DFT results

Re (P63/mmc), isolated [2-1-10] nanowire with a diameter of 0.97 nm, made, 14-atom repeat unit by r²SCAN -> density of states at the Fermi level 0.832 states/(eV atom)
CoSi2 (Fm-3m), Ag randomly substituted for Co, 2.9 defects per 100 lattice sites, i.e. 9% of the Co sublattice by LDA on PBEsol geometries -> density of states at the Fermi level 0.28 states/(eV atom)
Mo (Im-3m), isolated [100] nanowire with a diameter of 1.95 nm, made, 60-atom repeat unit by PBEsol on rescaled r2SCAN geometries -> density of states at the Fermi level 0.800 states/(eV atom)
Al3Ir (P63/mmc), isolated [2-1-10] nanowire with a diameter of 0.6 nm, made, 8 atoms/cell, cell formula Al6Ir2 by r²SCAN -> density of states at the Fermi level 0.304 states/(eV atom)
Ru (P63/mmc), self-supporting film (orientation (0001), thickness 2.99 nm), thickness: 14 atomic layers, adsorbate: H (ordered, top side only), coverage: 7.9 atoms/nm² by PBEsol on rescaled r2SCAN geometries -> density of states at the Fermi level (per atom of the conductor) 0.920 states/(eV atom)
Rh (Fm-3m), randomly placed As atoms on Rh sites, 2.9 per 100 lattice sites by LDA on PBEsol geometries -> density of states at the Fermi level 1.2 states/(eV atom)
Os (P63/mmc), self-supporting film (orientation (0001), thickness 1.08 nm), thickness: 5 atomic layers, adsorbate: F (ordered, top side only), coverage: 7.7 atoms/nm² by PBEsol on rescaled r2SCAN geometries -> density of states at the Fermi level (per atom of the conductor) 0.822 states/(eV atom)
CuAl2 (I4/mcm), self-supporting film (orientation (100), thickness 0.8 nm), 8-atomic-layer slab with two Al-terminated surfaces, each cleaved 1.09 Å above the underlying Al layer, top side carrying an ordered O adlayer of 3.5 × 10¹⁴ atoms/cm² by PBEsol on rescaled r2SCAN geometries (remark: partly reconstructed from the ideal cut) -> density of states at the Fermi level (per atom of the conductor) 0.273 states/(eV atom)
Ru65Zr35 in the amorphous state, melt-and-quench method by LDA on PBEsol geometries (remark: a learned potential made the glass) -> density of states at the Fermi level 0.94 states/(eV atom)
Ir (Fm-3m), W randomly substituted for Ir, N_defects/N_sites = 12.0/100 by LDA on PBEsol geometries -> density of states at the Fermi level 0.81 states/(eV atom)
TaSi2 (P6222), isolated [10-10] nanowire with a diameter of 0.82 nm, made, 30 atoms/cell, cell formula Ta10Si20 by r²SCAN -> density of states at the Fermi level 0.473 states/(eV atom)
Pt (Fm-3m), free-standing 1.13 nm thick (111) film, 5 atomic layers, with 7.5 F atoms/nm² adsorbed in an ordered layer on the top face by GGA-PBEsol -> density of states at the Fermi level (per atom of the conductor) 2.19 states/(eV atom)
Al (Fm-3m), Br randomly substituted for Al, N_defects/N_sites = 5.8/100 by r2SCAN on PBEsol geometries (remark: the lattice partly rebuilt itself on relaxing; a cell changed shape, which a film might not allow) -> density of states at the Fermi level 0.39 states/(eV atom)
Os2Al3 (I4/mmm), self-supporting film (orientation (110), thickness 1.1 nm), 5-layer slab by RPBE on rescaled r2SCAN geometries -> density of states at the Fermi level 0.784 states/(eV atom)
MoSi2 (I4/mmm), self-supporting film (orientation (110), thickness 2.94 nm), thickness: 13 atomic layers, adsorbate: H (ordered, top side only), coverage: 5.6 atoms/nm² by r²SCAN -> density of states at the Fermi level (per atom of the conductor) 0.179 states/(eV atom)
TiSi2 (Fddd), Ir randomly substituted for Ti, 11.9 defects per 100 lattice sites, i.e. 36% of the Ti sublattice by LDA on PBEsol geometries (remark: a cell changed shape, which a film might not allow) -> density of states at the Fermi level 0.34 states/(eV atom)